rutile O₂Ti, Mg-Al pair (Mg_Ti–Al_Ti), charge 0, spin 1/2, about C1 symmetry, nucleus: O with 1 Ti at 1.80 Å, 1 Al at 1.85 Å and 1 Mg at 2.04 Å, 2.5 Å from the atom with the most spin
functional: DD-PBE0 on HSE06 geometries
remark: a lower, rearranged state exists
isotropic ¹⁷O hyperfine constant A_iso: 1.03 MHz
anisotropic ¹⁷O hyperfine coupling constant b (A∥ = a + 2b): -6.32 MHz
C_Q(¹⁷O): 1.60 MHz
N↑ − N↓ in the atom's Voronoi cell: 0.039 electrons

NO adsorbed on Rh(111) precovered with 1.9 acac per nm², 1.57 nm² cell, acac: acetylacetonate
functional: optB88-vdW//rev-vdW-DF2
remark: the same calculation in rev-vdW-DF2 missed its lab check on clean surfaces
adsorption energy, with more negative values meaning stronger binding: -2.70 eV

TeZn, Ge substitutional on Zn (Ge_Zn), total spin moment of 1 μB in the +1 charge state and 0 μB in the 0 charge state
functional: HSE06 + one-dimensional multiphonon theory
remark: other routes probably dominate; depends on where the coupling is taken; such values missed their lab check badly, and real capture can be far faster
direct multiphonon hole capture cross-section at 300 K, charge state 0: 3.9e-23 cm²
direct multiphonon hole capture cross-section at 450 K, charge state 0: 1.8e-21 cm²
C_p (300 K, direct multiphonon capture, defect charge q = 0 before capture): 5.4e-16 cm³/s
thermal activation energy of σ_p near 300 K, hole capture by the defect in charge state 0: 0.26 eV

gas-phase dissociative ionization e⁻ + Pt(OH)(Me-amd) → Pt(Me-amd) + OH⁺ + 2 e⁻, Me-amd: N,N'-dimethylacetamidinato
functional: PBE0-D3(BJ)//ωB97X-D3(BJ)
remark: not checked against measurements
thermochemical threshold at 0 K: 17.10 eV

alpha-Al₂O₃ (R3̄c), Ru in an interstitial position (Ruᵢ), charge +3, spin 1/2, about C1 symmetry, nucleus: Al with 6 O at 1.85 to 1.99 Å, 3.37 Å from the atom with the most spin, the lower in isotropic coupling's size of 2 such
functional: r2SCAN on HSE06 geometries
remark: the isotropic part lacks core polarization
²⁷Al Fermi contact coupling A_iso: 8.15 MHz
²⁷Al dipolar hyperfine coupling b (A_∥ = a_iso + 2b): 1.25 MHz

GaN, Fe-As pair (Fe_Ga–As_N), charge +1, spin 2, about C3v symmetry, nucleus: Ga with 4 N at 1.94 to 1.95 Å, 3.25 Å from the atom with the most spin, mean of 6 alike
functional: DFT-HSE06
remark: may be spin-contaminated; the isotropic part lacks core polarization
A_iso(⁶⁹Ga): 10.3 MHz
⁶⁹Ga anisotropic hyperfine parameter b (A∥ = a + 2b): 1.45 MHz

H₂O₂ on the bare (110) surface of rutile SnO₂, intact molecule, surface coverage 0.78 nm^-2
functional: r2SCAN+rVV10
remark: at best metastable, as a reacted form is lower in r2SCAN+rVV10
energy cost of deforming the surface to its adsorbed geometry: 0.18 eV
adsorbate preparation energy: 0.13 eV
interaction energy of the deformed adsorbate and surface: -1.97 eV
change in nonlocal dispersion energy on adsorption: -0.21 eV
zero-point energy change upon adsorption (ΔZPE): 0.07 eV
highest harmonic vibrational frequency of the adsorbate: 3611 1/cm

C on N's site in a stack of amorphous HfO2 between TiN(001) electrodes with 5.2 more O per nm², in the electrode's outer plane at interface 1, at a site bonded to 1 Hf + 5 Ti, 8.6×10¹³ per cm²
functional: DFT-HSE06
remark: one site in one model; only its sign was checked against measurements
ΔΦ_B,n (> 0 when the effective work function increases): 0.09 eV

NTa (P6̄2m), vacancy-mediated migration of Pt, Ta-substitutional, in a pair with V_Ta, rich limits at Δμ_i = 0 or zero vacancy formation energy, whichever is reached first, without other compounds
functional: PBEsol on r2SCAN geometries
remark: the same calculation in r2SCAN missed its lab check; may not be converged with the cell's size; diffusion in real samples may be far faster
activation energy for diffusion including vacancy formation in the tantalum-rich limit: 6.63 eV
activation energy for diffusion including vacancy formation in the nitrogen-rich limit: 3.94 eV

bare (0001) β-Si₃N₄, F atom (in F3Si; bonded to Si, and to Si of the surface) of reacted SiF4 (split into F3Si (on N and Si) and F (on Si)), at a coverage of 0.67/nm²
functional: r2SCAN+rVV10
remark: the surface is metastable, as it has a lower form; other products may be lower
length of the F–Si bond: 1.68 Å
bond length between adsorbate F and surface Si: 1.84 Å
perpendicular height above the outermost heavy atom of the adsorbate-free substrate: 1.1 Å

gas-phase dissociative ionization e⁻ + Pt(CO)3(py) → Pt(CO)2(py) + CO⁺ + 2 e⁻, py: pyridine
functional: PBE0-D3(BJ)//ωB97X-D3(BJ)
remark: not checked against measurements
thermochemical threshold at 0 K: 14.78 eV

Ir(100) with adsorbed CCHCHC
functional: rev-vdW-DF2
remark: this method missed its lab check
ΔE_form (ref. CH₄(g) and H₂(g)): 3.58 eV